{"formula": "MgScSe2", "sg": "P4/mmm", "case": "spin polarization neglected", "xc": "DFT (r2SCAN)", "mass density [g/cm3]": 4.59, "cohesive energy per atom [eV/atom]": 4.26, "D(EF) [per eV per atom]": 0.424}
{"formula": "GaO3Pr", "sg": "Pnma", "xc": "hybrid DFT (HSE06)", "mass density [g/cm3]": 7.35, "E_hull (compound itself excluded from the hull) [meV/atom]": 14, "measured": "density = 7.399 g/cm³ (perovskite, from unit-cell volume)"}
{"formula": "SiTeZr", "sg": "P4/nmm", "xc": "rev-vdW-DF2", "mass density [g/cm3]": 6.28, "E_hull (compound itself excluded from the hull) [meV/atom]": -48, "D(EF) [per eV per atom]": 0.16, "measured": "density = 6.309 g/cm³ (tetragonal, X-ray density from lattice parameters)"}
{"formula": "F32Hg7Rb16Sr", "sg": "P4/mmm", "xc": "DFT (r2SCAN)", "mass density [g/cm3]": 4.94, "E_hull (compound itself excluded from the hull) [meV/atom]": 16, "cohesive energy per atom [eV/atom]": 3.31}